First-principles data

Q: What does DFT-r2SCAN give for B4C [P-1]?
A: The electronic dielectric permittivity ε_el (r2SCAN meta-GGA) is 6.78.

Task: estimate the DFT-r2SCAN result for B6P [R-3m].
Answer: electronic dielectric permittivity ε_el (r2SCAN meta-GGA) 7.29

Task: estimate the DFT-r2SCAN result for Mg6Zn2TeSe2S5 [P-4m2].
Answer: electronic dielectric permittivity ε_el (r2SCAN meta-GGA) 4.57

Q: What does DFT-r2SCAN give for Be2TeSe [I-42d]?
A: The electronic dielectric permittivity ε_el (r2SCAN meta-GGA) is 6.32.